First-principles data

Formula & System & Method & Remark & Result \\
\hline
SiH3 adsorbed on bare monoclinic ZrO2(-111) & coverage 0.75 per nm², intact & r2SCAN+rVV10 & - & shortest Si_ads–O_surf bond distance 1.63 Å; largest adsorption-induced change in Si-H bond length 0.014 Å \\
SiHCl3 adsorbed on Ge(100)-(2×1), with one OH and one H on each dimer, and every OH on the same side of the row & coverage 0.78 per nm², intact & r2SCAN+rVV10 & at best metastable, as a reacted form is lower in r2SCAN+rVV10 & shortest Si_ads–O_surf bond distance 1.94 Å; shortest O-H···Cl hydrogen bond length, from surface H to acceptor Cl 2.58 Å; largest adsorption-induced change in Si-Cl bond length 0.100 Å; largest adsorption-induced change in Si-H bond length 0.005 Å \\
SiH$_{2}$I$_{2}$-adsorbed hydroxylated wurtzite ZnO(0001) slab with 5.6 bridging OH/nm² & intact molecule, surface coverage 0.92 nm^-2 & r2SCAN+rVV10 & the slab has an unscreened polarization field; at best metastable, as a reacted form is lower in r2SCAN+rVV10; a bond of the surface opens & shortest Si_ads–O_surf bond distance 1.73 Å; shortest O-H···I hydrogen bond length, from surface H to acceptor I 2.50 Å; largest adsorption-induced change in I-Si bond length 0.360 Å; largest adsorption-induced change in Si-H bond length 0.023 Å \\